First-principles data

A neutral Co vacancy in Co3N [P6322] (Co-rich) was studied in DFT (r2SCAN), where its defect formation enthalpy ΔH_f equals 0.58 eV.

B4Ca2Rh5(111) [Fmmm] (top layer a half layer of Rh, then Ca) was studied in DFT (r2SCAN), where its out-of-plane displacement of outer rhodium atoms (positive away from the slab centre) equals -0.07 Å.